Computed values

The (001) facet of tetragonal Ba<sub>3</sub>Fe<sub>2</sub>O<sub>6</sub> [#139] (O-terminated, with Ba beneath) was studied in r²SCAN+U, where its surface energy per unit area equals 0.44 J/m2.
Within r²SCAN+rVV10, the (110) facet of triclinic C<sub>12</sub>H<sub>8</sub>Cl<sub>2</sub>CoN<sub>4</sub>S<sub>2</sub> [#2] (terminated by half a layer of H, with H beneath) is found to have a surface energy per unit area of 0.13 J/m2.
Within r²SCAN+U, the (101) surface of ZnNi4O5 [C2/m] (ending in ZnNi4O5 over ZnNi4O5) is found to have a perpendicular relaxation of the outermost oxygen atoms away from the slab's central plane of -0.01 Å, a perpendicular relaxation of the outermost nickel atoms away from the slab's central plane of -0.04 Å and a perpendicular relaxation of the outermost zinc atoms away from the slab's central plane of -0.02 Å.
The (10-11) facet of NiAs-type PtSb (terminated by half a layer of Pt, with Sb beneath) was studied in DFT (r2SCAN), where its isotropic surface stress f (tensile positive) equals 0.4 N/m.
Within DFT (r2SCAN), the (0001) facet of TiP-type AsZr [#194] (terminated by half a layer of As, with Zr beneath) is found to have an isotropic surface stress f (tensile positive) of 1.0 N/m.
Within r²SCAN with HSE06 band edges, a molybdenum-on-erbium antisite defect (Mo<sub>Er</sub>) in monoclinic ErFMoO<sub>4</sub> [#14] (remark: 4f levels left out) is found to have a (2+/3+) defect level above the top of the valence band of 1.54 eV, a (2+/3+) defect level below the bottom of the conduction band of 3.70 eV, a (+/2+) defect level above the top of the valence band of 2.49 eV, a (+/2+) defect level below the bottom of the conduction band of 2.75 eV, a (0/+) defect level above the top of the valence band of 3.02 eV and a (0/+) defect level below the bottom of the conduction band of 2.22 eV.
A dilute N solute on O's site in IrO2 [P42/mnm] was studied in DFT (r2SCAN), where its heat of solution ΔH<sub>sol</sub> at the solubility limit equals 0.50 eV and its volume difference relative to the pure host equals -0.1 Å³ per solute atom.
A neutral Y vacancy in Y3SbO7 [Cmcm] (site 8g at 0.23 0.27 0.25, Y-rich) was studied in DFT (r2SCAN), where its E<sub>f</sub> (unrelaxed) equals 15.89 eV and its total moment difference (final − initial) equals 1 μB.
The (101) facet of tetragonal BaO<sub>5</sub>PtY<sub>2</sub> [#127] (Y-terminated, with O beneath) was studied in DFT (r2SCAN), where its perpendicular relaxation of the outermost yttrium atoms away from the slab's central plane equals -0.32 Å.
Within r²SCAN+rVV10, the (010) facet of monoclinic SbSc<sub>5</sub>Te<sub>5</sub> [#12] (SbSc5Te5-terminated, with SbSc5Te5 beneath) is found to have a perpendicular relaxation of the outermost antimony atoms away from the slab's central plane of 0.16 Å and a perpendicular relaxation of the outermost scandium atoms away from the slab's central plane of -0.24 Å.
Within DFT (r2SCAN), the (100) facet of tetragonal B<sub>4</sub>NdOs<sub>4</sub> [#86] (B-terminated, with B and Os beneath) is found to have a perpendicular relaxation of the outermost boron atoms away from the slab's central plane of -0.34 Å.
A vacant zinc site (Va<sub>Zn</sub>) in orthorhombic ordered Hg<sub>0.5</sub>Zn<sub>0.5</sub>Se [#33] was studied in hybrid DFT (HSE06), where its (0/2+) defect level above the top of the valence band equals 0.29 eV, its (0/2+) defect level below the bottom of the conduction band equals 0.78 eV, its (2-/0) defect level above the top of the valence band equals 0.62 eV and its (2-/0) defect level below the bottom of the conduction band equals 0.45 eV.
Within hybrid DFT (HSE06), the (101) facet of chalcopyrite In<sub>0.5</sub>Ga<sub>0.5</sub>As (terminated by half a layer of As, with In beneath, from the bulk band edges) is found to have an ionization potential of 4.95 eV.
Within r²SCAN with HSE06 band edges, a vacant cesium site (Va<sub>Cs</sub>) in orthorhombic CsHO [#62] (remark: further charges may be stable) is found to have a ZPL energy for electron capture by the 0 charge state of 3.89 eV, a structural relaxation energy after a defect of charge 0 captures an electron of 1.58 eV, a ⟨ħω⟩ (e⁻ capture, initial q = 0) of 111 meV, a classical CC-diagram barrier to nonradiative electron trapping by a defect of charge 0 of 0.84 eV, a luminescence peak if a centre of charge 0 captures an electron radiatively of 2.31 eV and a FWHM at room temperature of the luminescence from electron capture by a centre of charge 0 of 1.00 eV.
The (011) facet of orthorhombic Ba<sub>2</sub>GaInO<sub>5</sub> [#74] (terminated by half a layer of In, with O beneath) was studied in DFT (r2SCAN), where its onset of empty surface states below the bulk CB edge equals 0.66 eV and its isotropic surface stress f (tensile positive) equals 0.0 N/m.
A neutral O vacancy in double perovskite Ba2MnWO6 [Fm-3m] (O-rich) was studied in r²SCAN+U, where its total moment difference (final − initial) equals 2 μB.
The (310) surface of Bi2TiO5 [Cmc21] (ending in O over O) was studied in DFT (r2SCAN), where its energy of filled surface states above the top of the valence band equals 0.17 eV and its isotropic surface stress f (tensile positive) equals 0.0 N/m.
monoclinic Cu<sub>2</sub>LuO<sub>4</sub> [#15] was studied in DFT (r2SCAN), where its formation energy equals -1.89 eV atom⁻¹.
Within DFT (r2SCAN), rhombohedral IrLu<sub>6</sub>O<sub>12</sub> [#148] is found to have an energy above the hull (EAH) of 0.0 meV/atom, an energy of cohesion of 6.77 eV atom⁻¹, a ρ of 9.85 g/cm^3 and a ΔE<sub>f</sub> with SOC of -3.233 eV atom⁻¹.
Within r²SCAN with HSE06 band edges, an aluminum-on-silicon antisite defect (Al<sub>Si</sub>) in orthorhombic AlO<sub>4</sub>RbSi [#33] (growth conditions most conducive to defect formation) (remark: further charges may be stable) is found to have an energy of formation for net charge 0 with the electron chemical potential at the VBM of 1.03 eV and an energy of formation for net charge -1 with the electron chemical potential at the VBM of 3.41 eV.
The (112) facet of tetragonal ClCsF<sub>3</sub>Sb [#121] (terminated by half a layer of Cl, with Cs beneath, from the bulk band edges) was studied in DFT (r2SCAN), where its ionization potential equals 5.99 eV.
Within DFT (r2SCAN), the (001) facet of double perovskite CuO<sub>6</sub>Sr<sub>2</sub>W (terminated by half a layer of Sr, with O beneath) is found to have a local magnetic moment of the topmost Cu atoms of 0.67 μB.
Within DFT (r2SCAN), the (110) facet of spinel MgS<sub>4</sub>Sc<sub>2</sub> (terminated by half a layer of S, with half a layer of Sc, half a layer of S and MgScS<sub>2</sub> beneath, from the bulk band edges) is found to have an electron affinity of 4.51 eV.
Within hybrid DFT (HSE06), a chemically disordered alloy of Cu₂HgSnTe₂.₅S₁.₅ [I-42m] is found to have a calculated energy gap of 0.43 eV.
O vacancy in bridgmanite (MgSiO3) [Pnma] (site 8d at 0.2 0.55 0.7) was studied in hybrid DFT (HSE06), where its (+/2+) defect level above the top of the valence band equals 4.06 eV, its (+/2+) defect level below the bottom of the conduction band equals 3.87 eV, its (0/+) defect level above the top of the valence band equals 4.21 eV, its (0/+) defect level below the bottom of the conduction band equals 3.73 eV, its (-/0) defect level above the top of the valence band equals 6.73 eV and its (-/0) defect level below the bottom of the conduction band equals 1.20 eV.
Sr5Ta4O15 [P-3c1] was studied in DFT (r2SCAN), where its V/N equals 13.3 Å³ per atom.
The (11-2) facet of monoclinic AgAsO<sub>6</sub>Sb [#15] (O-terminated, with O and O beneath) was studied in DFT (r2SCAN), where its surface energy per unit area equals 0.82 J/m2.
The (221) facet of monoclinic AsCu<sub>3</sub>S<sub>3</sub>Se [#8] (AsCu3S3Se-terminated, with AsCu3S3Se beneath) was studied in DFT (r2SCAN), where its work function φ equals 5.43 eV.
Within DFT (r2SCAN), the (210) facet of β-H<sub>3</sub>Pa (terminated by 2 H, with PaH<sub>2</sub> beneath and, on the other side, H-terminated, with 4 H beneath) is found to have a mean surface energy γ of 1.20 J/m2 and an azimuthally averaged mean surface stress (tensile > 0) of 0.9 N/m.
Within DFT (r2SCAN), the (10-10) surface of YHg2 [P6/mmm] (ending in Hg over Y) is found to have a work function φ of 3.32 eV.
monoclinic CrHfSe<sub>4</sub> [#10] was studied in r²SCAN+rVV10, where its E<sub>exf</sub> equals 21.8 meV/Å^2, its exfoliation energy equals 82 meV/atom, its density of states D(E<sub>F</sub>) of the free-standing layer equals 0.38 per eV per atom, its monolayer work function equals 6.13 eV and its net magnetisation M of the isolated layer equals 2.42 μB per formula unit.
Within r²SCAN with HSE06 band edges, a hydrogen interstitial (H<sub>i</sub>) in monoclinic AgAlSSe [#9] is found to have a (-/+) defect level above the top of the valence band of 1.63 eV and a (-/+) defect level below the bottom of the conduction band of 1.05 eV.